Computed values

CdZn4Se5 (space group I-4m2) | r2SCAN+rVV10 | density: 5.41 g/cm³ | energy above competing phases: 8 meV/atom | cohesive energy: 2.94 eV/atom
Ge4SiSe6 (space group P1), no spin | r2SCAN+rVV10 | density: 4.40 g/cm³ | cohesive energy: 3.60 eV/atom
Bi2SeS2 (space group R-3m) | r2SCAN+rVV10 | density: 6.85 g/cm³ | energy above competing phases: 42 meV/atom | cohesive energy: 3.18 eV/atom
Li<sub>5</sub>RhZn<sub>2</sub> (space group Pbam) | r2SCAN | density: 3.80 g/cm³ | energy above competing phases: 31 meV/atom | cohesive energy: 2.22 eV/atom | states at Fermi level: 0.29 per eV per atom